compound, symmetry, case, method, remark, result, measured
SrHg2, P6/mmm, -, DFT-PBEsol, doubtful, mean Fermi velocity 5.317 10⁵ m/s, -
YbSi, Cmcm, +1% biaxial strain in the (100) plane, DFT-r2SCAN, doubtful, mean Fermi velocity 4.057 10⁵ m/s, -
YGa3, Pm-3m, -, WC, doubtful, mean Fermi velocity 7.641 10⁵ m/s, -
Eu2STe, P4/mmm, -1% strain applied along the [001] axis, DFT-PBE, -, "mean Fermi velocity 1.307 10⁵ m/s; largest spin moment on one atom 6.601 μB; energy relative to the unstrained cell 1.295 meV/atom; uniaxial stress, positive in tension -1.129 GPa", -
RuAl2Co, Fm-3m, -, DFT-PBEsol, -, mean Fermi velocity 4.766 10⁵ m/s, -
TaN, P63/mmc, -, DFT-PBEsol, doubtful, mean Fermi velocity 4.418 10⁵ m/s, -
CuTlO2, R-3m, at 6 GPa, DFT-PBE, -, mean Fermi velocity 2.131 10⁵ m/s; spin polarisation near the Fermi level 31.21 %, -
Mn2FeCo, P4/mmm, +2% strain applied along the [001] axis, DFT-PBEsol, -, "mean Fermi velocity 2.474 10⁵ m/s; spin polarisation near the Fermi level 74.68 %; largest spin moment on one atom 2.318 μB; energy relative to the unstrained cell 2.132 meV/atom; uniaxial stress, positive in tension 3.027 GPa", -
rock-salt CdSe, -, -, DFT-PBEsol, -, mean Fermi velocity 4.368 10⁵ m/s, -
LaPb3, Pm-3m, -, DFT-PBEsol, doubtful, mean Fermi velocity 5.220 10⁵ m/s, -
ZnSiBi2, P4/mmm, -, PBE+SOC, doubtful, mean Fermi velocity 8.118 10⁵ m/s, -
L12 PdCu3, Pm-3m, -, WC+SOC, doubtful, mean Fermi velocity 6.886 10⁵ m/s, -
Sb, Pm-3m, -, RPBE, -, mean Fermi velocity 15.35 10⁵ m/s, -
Co2P, Fm-3m, at the lattice parameters of Ir2P, DFT-PBEsol, -, mean Fermi velocity 3.319 10⁵ m/s; largest spin moment on one atom 0.000 μB, -
L10 AuAg, P4/mmm, -, vdW-DF-C09, doubtful, mean Fermi velocity 12.12 10⁵ m/s, -
SiCu3, Pm-3m, -, DFT-PBE, doubtful, mean Fermi velocity 9.676 10⁵ m/s, -
Cu3Ni, I4/mmm, +1% strain applied along the [100] axis, DFT-PBEsol, -, "mean Fermi velocity 5.617 10⁵ m/s; energy relative to the unstrained cell 0.334 meV/atom; uniaxial stress, positive in tension 1.094 GPa", -
In2NiSn, P3m1, -, DFT-PBE, doubtful, mean Fermi velocity 6.896 10⁵ m/s, -
α-MnTe, P6_3/mmc, +0.5% strain applied along the [1-100] axis, DFT-PBEsol, -, mean Fermi velocity 2.945 10⁵ m/s; largest spin moment on one atom 3.933 μB, "unstrained MnTe (NiAs type, P63/mmc): ordered moment = 5 μB (for Mn)"
BiAlPAs, Pmm2, P = 0.5 GPa, DFT-PBEsol, -, mean Fermi velocity 5.558 10⁵ m/s, -
AuIn, P-3m1, -, TPSS, doubtful, mean Fermi velocity 8.605 10⁵ m/s, -
Gd2SeP, R-3m, "+1.5% biaxial strain in the (0001) plane, other dimensions held", DFT-PBE, -, mean Fermi velocity 3.694 10⁵ m/s; largest spin moment on one atom 6.928 μB, -
1T-TiSe2, P-3m1, under biaxial strain of +1% in the (0001) plane, DFT (LDA), -, "mean Fermi velocity 4.211 10⁵ m/s; energy relative to the unstrained cell 1.230 meV/atom; mean in-plane stress, positive in tension 1.417 GPa", -
NbTaP2, P-6m2, -, optB88-vdW, -, mean Fermi velocity 3.634 10⁵ m/s, -